First-principles data

With DFT-PBEsol, we obtain for PdPt5Nb4 (space group P4/mmm) a V/N of 16 Å³/atom.
Calculations on Ga2AlZr6N3 (space group C2/m) with AM05 yield a D(E) averaged from about 0.4 eV below to about 0.4 eV above EF of 0.381 states/eV per atom.
Calculations on Al3VZr2 (space group R-3m) (opposite spins on successive (10-11) layers) with hybrid DFT (HSE06) (remark: doubtful: it includes the strain energy of another functional's geometry) yield a ΔE with respect to the FM-initialized state of -57.15 meV per V atom.
Calculations on V3S2Se4 (space group P3m1) (using the Mo3S2Se4 cell parameters) with rev-vdW-DF2 yield a net magnetization of 0.3 Bohr magnetons per atom.
With MACE-MPA-0 (machine-learned potential), we obtain for In2Co3B2 (space group Cmmm) a lowest zone-center optical phonon frequency (negative if imaginary) of 63.84 1/cm.
Calculations on GaRh2Fe (space group P4/mmm) with DFT-PBEsol yield a V/N of 13 Å³/atom.
Calculations on La2SnO2 (space group I4/mmm) with AM05 yield a V/N of 23 Å³/atom.
Calculations on Co3AlRu3 (space group R3m) (-2.4% [0001] uniaxial strain) with DFT-PBEsol (remark: not the ground state) yield a unit-cell parameter a of 2.647 Å, a c-axis lattice parameter of 41.92 Å, a volumetric mass density of 9.928 g/cm^3, a ⟨dNN⟩ of 2.485 Å, a shortest center-to-vertex distance in the Al coordination polyhedron of 2.571 Å and a distance from Al to its farthest first-shell neighbor of 2.647 Å.
Calculations on SnZrPb2O6 (space group Pmm2) (+1% (001) biaxial strain) with hybrid DFT (HSE06) yield a unit-cell parameter a of 4.168 Å, a b of 5.863 Å, a c-axis lattice parameter of 5.856 Å, a volumetric mass density of 8.359 g/cm^3, a ⟨dNN⟩ of 2.103 Å and a shortest center-to-vertex distance in the Sn coordination polyhedron of 2.015 Å.
With DFT (r2SCAN), we obtain for HfMo2CrN4 (space group P-6m2) (P-6m2 order with 14% unlike pairs) (remark: doubtful: it includes the strain energy of another functional's geometry) an energy difference ΔE with respect to the P3m1 ordered configuration of -0.034 meV atom⁻¹.
Calculations on AmO2 (space group Fm-3m) (+1.5% biaxial strain in the (001) plane) with DFT-PBEsol yield a maximum spin magnetic moment on a single atom of 4.774 μ_B, an E(ε) − E(0) of 6.906 meV atom⁻¹ and an average in-plane stress (σxx + σyy)/2 (tensile > 0) of 5.680 GPa.
With DFT-PBEsol, we obtain for Al4NiCo5Ti2 (space group I4/mmm) (+1.5% [001] uniaxial strain) a V/N of 12 Å³/atom.
Calculations on CaWAs3 (space group C2/m) with DFT (r2SCAN) yield a mean bond length between the Ca site and its 13 nearest neighbours of 3.341 Å.
With G0W0+BSE, we obtain for AlBN2 (space group P-6m2) an Eb^exc of the direct-exciton ground state of 0.452 eV, an energy of the lowest optically active exciton of 4.251 eV and an index of refraction n at a wavelength of 589 nm accounting for electron-hole attraction of 2.062.
With hybrid DFT (HSE06), we obtain for Rh3IrAl4 (space group P4/mmm) (at 10 GPa) a D(E) averaged from about 0.2 eV below to about 0.2 eV above EF of 0.149 states/eV per atom.
Calculations on RuLa5Se4 (space group I4/m) with DFT (r2SCAN) yield a V/N of 29 Å³/atom.